Computed values

According to rev-vdW-DF2//r2SCAN+rVV10, the reaction OH(surface) + HBr(g) → Br(surface) + H2O(g) on hydroxylated monoclinic HfO2(001), with 7.6 bridging OH per nm², after replacing 0.9 OH per nm² by Br (1.05 nm² cell) (remark: not checked against measurements) has a ΔE$_{r}$ averaged over coverage from 0 to this value of -0.06 eV.
At the r2SCAN+rVV10 level, the reaction HCl(g) → HCl(surface, split or whole) on Si(110), with one H on each top Si atom, after adsorbing 1.6 HCl per nm² (1.25 nm² cell) (remark: this method missed its lab check on metals; a rebuilt layer, which a real surface needn't reach) shows a ΔE$_{r}$ averaged over coverage from 0 to this value of -0.69 eV and an average reaction energy from 0.8 per nm² to this coverage of -0.92 eV.